First-principles data

According to DFT-r2SCAN, W in Im-3m (in shear on (110) along [1-11], other stresses relaxed) has a min. phonon freq. (17.5% shear strain, small-supercell q-points, excl. Γ acoustic modes, imaginary if < 0) of 2.51 THz.